## Ag3Au2In (P-3m1)
r2SCAN results
current spin polarization P (majority minus minority): 0.00 %
smallest principal plasma frequency: 7.91 eV
ω_p (maximum over directions): 8.57 eV
resistivity–MFP product: 9.6 10⁻¹⁶ Ω m²
product of bulk resistivity and mean free path along the most favourable axis: 9.1 10⁻¹⁶ Ω m²
resistivity × electron MFP, worst axis: 10.9 10⁻¹⁶ Ω m²

## Bi3Sb (Im-3m)
r2SCAN+rVV10 results
mean atomic volume: 32.7 Å^3/atom

## BiScSe2 (R-3m)
r2SCAN+rVV10 results
enthalpy of formation: -1.23 eV per atom

## wurtzite BeTe (P63mc)
HSEsol results
enthalpy of formation: -0.49 eV per atom

## Sr2BiF2 (I4/mmm)
r2SCAN+rVV10, for the best-conducting or the mean polarisation results
lowest plasmon energy (best-conducting or mean polarization): 2.59 eV

## CaIrAl4As2 (R-3m)
r2SCAN results
calculated energy band gap: 0.00 eV

## Ge4Si3H2Se3Cl6 (P21/c)
r2SCAN+rVV10 results
mean atomic volume: 25.2 Å^3/atom

## CuBe2 (I4/mmm)
r2SCAN results
bulk modulus B_0: 146 GPa

## HfPt2 (Fm-3m)
r2SCAN results
mean atomic volume: 19.9 Å^3/atom

## CaTi2O5(001) slab (Pmmn)
r2SCAN results
valence band maximum below the vacuum level: 5.73 eV

## AgBiTi2O6(01-12) slab (R3)
r2SCAN results
E_surf: 0.87 J/m2

## MgGe3P2(114) slab (I-4m2)
r2SCAN results
remark: perhaps lowered by a distortion
E_surf: 0.84 J/m2